DFT results

underdense amorphous InGaZnO4 of density 4.75 g/cm³, O atom (neighbours Zn at 1.97 Å (which has 3 O), Zn at 2.06 Å (4 O), In at 2.13 Å (5 O), In at 2.28 Å (5 O); 5.88 Å from the defect) at an O vacancy (charge +1; the missing O was bonded to 2 In, 1 Ga and 1 Zn; nearest metals Ga at 1.9 Å, Zn at 2.4 Å, In at 2.7 Å, In at 2.8 Å and Zn at 3.4 Å) by r²SCAN (remark: a learned potential made the glass; this form is never the stable one in HSE06) → net s spin on the atom (in its PAW sphere) 0.006 electrons, net p spin on the atom (in its PAW sphere) 0.077 electrons